Simulation summary

At the GGA-PBE level, LaFe3Si2 (P6/mmm) (biaxial ε_∥ = +1.2%, (0001) plane) shows a net magnetization of 0.00 μ_B/atom.
According to optB86b-vdW, β-MnO2 (P42/mnm) (remark: not the ground state) has a net magnetization of 1.00 μ_B/atom.
At the HSE level, a freestanding sheet of V2Cl3Br3 shows a net magnetization of 0.50 μ_B/atom.
According to r²SCAN, La3TiAl2O9 (Cmmm) (+0.8% biaxial strain in the (001) plane) has a net magnetization of 0.07 μ_B/atom.